Cu$_{4}$RbS$_{3}$ in #123 by DFT-r2SCAN → CIELAB lightness L* 51, a* -5, CIELAB yellow-blue coordinate b* 4, chroma in the CIE L*a*b* colour space 7
Li2MgHg4Cd in R-3m by DFT-r2SCAN → CIELAB lightness L* 92, a* -1, CIELAB yellow-blue coordinate b* -3, chroma in the CIE L*a*b* colour space 3
RuV$_{8}$Nb$_{3}$ in #160 by DFT-r2SCAN → CIELAB lightness L* 83, a* -1, CIELAB yellow-blue coordinate b* 5, chroma in the CIE L*a*b* colour space 5
RuCo$_{2}$Nb in #123 by DFT-r2SCAN → CIELAB lightness L* 83, a* 0.00, CIELAB yellow-blue coordinate b* 1, chroma in the CIE L*a*b* colour space 1
IrBaGe in #198 by DFT-r2SCAN → CIELAB lightness L* 74, a* -2, CIELAB yellow-blue coordinate b* 2, chroma in the CIE L*a*b* colour space 3
Al$_{3}$Sc$_{2}$Y$_{3}$ in #71 by DFT-r2SCAN → CIELAB lightness L* 80, a* -2, CIELAB yellow-blue coordinate b* 2, chroma in the CIE L*a*b* colour space 3
LaAg2Ga in Amm2 by DFT-r2SCAN → CIELAB lightness L* 82, a* -3, CIELAB yellow-blue coordinate b* 7, chroma in the CIE L*a*b* colour space 7
Ag$_{2}$PtPd$_{2}$ in #166 by DFT-r2SCAN → CIELAB lightness L* 85, a* 1, CIELAB yellow-blue coordinate b* 4, chroma in the CIE L*a*b* colour space 4
PdZr$_{2}$Ge$_{2}$ in #12 by DFT-r2SCAN → CIELAB lightness L* 76, a* 1, CIELAB yellow-blue coordinate b* 5, chroma in the CIE L*a*b* colour space 5
Sn$_{4}$Au$_{2}$Pd in #166 by DFT-r2SCAN → CIELAB lightness L* 88, a* -1, CIELAB yellow-blue coordinate b* 1, chroma in the CIE L*a*b* colour space 2
Ga$_{8}$In$_{3}$Ba$_{3}$ in #71 by DFT-r2SCAN → CIELAB lightness L* 82, a* 2, CIELAB yellow-blue coordinate b* -2, chroma in the CIE L*a*b* colour space 3
Al$_{2}$La$_{8}$Ge in #12 by DFT-r2SCAN → CIELAB lightness L* 83, a* 0.00, CIELAB yellow-blue coordinate b* 1, chroma in the CIE L*a*b* colour space 1
Mg6CuIn in I4/mmm by DFT-r2SCAN → CIELAB lightness L* 95, a* 0.00, CIELAB yellow-blue coordinate b* 1, chroma in the CIE L*a*b* colour space 1
Pd7Cu4Ag in C2/m by DFT-r2SCAN → CIELAB lightness L* 83, a* 1, CIELAB yellow-blue coordinate b* 6, chroma in the CIE L*a*b* colour space 6
CaAs$_{2}$P in #2 by DFT-r2SCAN → CIELAB lightness L* 68, a* -1, CIELAB yellow-blue coordinate b* -3, chroma in the CIE L*a*b* colour space 4
Rh$_{2}$MnMo in #139 by DFT-r2SCAN → CIELAB lightness L* 83, a* 1, CIELAB yellow-blue coordinate b* -1, chroma in the CIE L*a*b* colour space 1
BiCuTi in #51 by r2SCAN+rVV10 → CIELAB lightness L* 76, a* 2, CIELAB yellow-blue coordinate b* -1, chroma in the CIE L*a*b* colour space 2
Pd$_{2}$Ca$_{6}$Si in #189 by DFT-r2SCAN → CIELAB lightness L* 74, a* 6, CIELAB yellow-blue coordinate b* 5, chroma in the CIE L*a*b* colour space 8
GaNi$_{3}$Sc$_{3}$ in #63 by DFT-r2SCAN → CIELAB lightness L* 76, a* 1, CIELAB yellow-blue coordinate b* 0.00, chroma in the CIE L*a*b* colour space 1
ZrHfGe in #189 by DFT-r2SCAN → CIELAB lightness L* 82, a* -8, CIELAB yellow-blue coordinate b* 20, chroma in the CIE L*a*b* colour space 21
InZn$_{3}$Au$_{5}$ in #193 by DFT-r2SCAN → CIELAB lightness L* 90, a* 0.00, CIELAB yellow-blue coordinate b* 4, chroma in the CIE L*a*b* colour space 4
RhMg$_{2}$Te in #63 by DFT-r2SCAN → CIELAB lightness L* 66, a* 2, CIELAB yellow-blue coordinate b* 2, chroma in the CIE L*a*b* colour space 3
Au$_{2}$Mg$_{3}$Y in #26 by DFT-r2SCAN → CIELAB lightness L* 86, a* -1, CIELAB yellow-blue coordinate b* 1, chroma in the CIE L*a*b* colour space 1
Sr2MgZn3In4 in P-4m2 by DFT-r2SCAN → CIELAB lightness L* 80, a* 2, CIELAB yellow-blue coordinate b* 0.00, chroma in the CIE L*a*b* colour space 3